We ran r2SCAN meta-GGA on tetragonal WMoSn intermetallic in No. 139 and found that its lowest zone-center optical phonon frequency (negative if imaginary) is 66.03 1/cm.

We ran r²SCAN+D3(BJ) on Au2BrI in P-421m (-1% uniaxial strain along [110]) and found that its strain energy is 0.183 meV per atom and its σ_uniaxial (tensile > 0) is -0.202 GPa.

When orthorhombic CaAg₂ intermetallic in No. 74 is calculated with r2SCAN meta-GGA, the e-ph coupling constant is 0.193 and the electron mean free path λ (300 K) is 20.33 nm.

We ran r2SCAN meta-GGA on tetragonal LaAgOSe in No. 129 and found that its atomic volume is 20.1 Å³/atom.

We ran DFT (PBEsol) on orthorhombic yttrium nickel zinc silicide (Y₂NiZnSi₂) in No. 25 (at 2.5 GPa) (remark: doubtful: it relaxed to a cell whose proportions differ from the given one's by over 8%) and found that its computed band gap is 0.00 eV.

We ran DFT (PBEsol) on tetragonal Ti₂NiAu intermetallic in No. 99 and found that its atomic volume is 14.8 Å³/atom.

When monoclinic calcium zinc tungsten oxide (CaZn₃W₄O₁₆) in No. 3 is calculated with r²SCAN+D3(BJ)-ATM, the mean high-frequency relative permittivity is 4.615 and the mean long-wavelength refractive index is 2.148.

When orthorhombic gallium tantalate in No. 65 is calculated with DFT (PBEsol), the atomic volume is 10.9 Å³/atom.

When Pt2Ag3 in R-3m is calculated with PET-OMat-S (machine-learned potential), the lowest zone-center optical phonon frequency (negative if imaginary) is 33.61 1/cm.

We ran DFT (PBEsol) on monoclinic copper chromium scandium oxide (Cu₂CrScO₄) in No. 10 (on the lattice of Cu2CrGaO4) and found that its average nearest-neighbor distance ⟨d_NN⟩ is 1.852 Å and its avg. NN distance at the Sc site (6 neighbors) is 2.030 Å.

We ran PBEsol+SOC on L12 Pt₃Sn in No. 221 (+2% biaxial strain in the (001) plane, other dimensions held) and found that its density of states N(E) averaged over approximately E_F ± 0.2 eV is 0.341 states/eV per atom and its mean Fermi velocity ⟨v_F⟩ is 2.408 10⁵ m/s.

We ran DFT (PBEsol) on elpasolite K₂NaInF₆ and found that its highest Gamma-point phonon wavenumber of the calculated cell is 520.8 1/cm.

When tetragonal BaCaMg intermetallic in No. 107 is calculated with PET-OMat-S (machine-learned potential), the atomic volume is 41.8 Å³/atom.

We ran DFT (PBEsol) on tetragonal La₈AgAuAl₂ intermetallic in No. 139 (+4.5% shear strain between [100] and [001]) and found that its density of states N(E) averaged over approximately E_F ± 0.4 eV is 1.014 states/eV per atom, its strain energy is 4.708 meV per atom and its stress in shear is 1.171 GPa.

When LiNbO3-type magnesium metastannate is calculated with PET-OMAD-S (machine-learned potential), the average lattice thermal conductivity at 300 K is 15.29 W/m-K, the phonon thermal conductivity κ_ph in the plane normal to c at 300 K is 14.64 W/m-K, the c-axis κ_lat at 300 K is 16.58 W/m-K and the isotropic average of the lattice thermal conductivity tensor at 300 K in the absence of isotopic disorder is 15.68 W/m-K. Experiment gives MgSnO3 (phase not stated) a thermal conductivity of 0.0761 W/(cm K) (317.3 K, bulk density 5.18 g/cm3, water absorption 0.26%).

When orthorhombic silver fluoroborate in No. 63 (on the lattice of NaBF4) is calculated with DD-RSH-CAM, the computed band gap is 9.47 eV.

When BaMgB2O5 in C2 (-1% biaxial strain in the (100) plane) is calculated with DFT (PBEsol) (remark: without LO-TO splitting), the ω_max(Γ) is 1362 1/cm.

When cubic Au₆MgAl intermetallic in No. 225 is calculated with PET-OMat-S (machine-learned potential), the lowest zone-center optical phonon frequency (negative if imaginary) is -29.71 1/cm.

We ran HSE06 hybrid DFT on hexagonal CoNiP in No. 189 and found that its atomic volume is 10.3 Å³/atom.

When InAlN2 in R3m (-1.6% biaxial strain in the (10-10) plane) is calculated with evGW0@r²SCAN, the computed band gap is 2.01 eV. Measurements on Al0.5In0.5N (alloy, wurtzite, P63mc) find an optical gap of 2.56 eV (film, sputtered on sapphire, degenerate n-type 10^20-10^21 cm-3, Burstein-Moss shifted).

When monoclinic magnesium zinc mercury oxide (MgZnHgO₃) in No. 10 is calculated with DFT (PBEsol), the atomic volume is 11.9 Å³/atom.

When cubic nickel aluminum antimonide (NiAlSb) in No. 216 is calculated with DFT-LDA, the elastic tensor component C44 is 46.32 GPa, the polycrystalline Poisson's ratio ν (Hill average) is 0.333, the longitudinal sound speed in the polycrystalline material is 5.139 km/s, the shear sound speed (polycrystalline) is 2.574 km/s and the Debye temperature Θ_D from the average sound velocity is 336.4 K.

We ran DFT (PBEsol) on monoclinic thallium lithium magnesium oxide (TlLiMg₃O₄) in No. 8 (remark: without LO-TO splitting) and found that its ω_max(Γ) is 616 1/cm.

We ran TASK on Sn3S5Se in P31m and found that its hole conductivity effective mass (directional harmonic mean) is 1.453 m_e.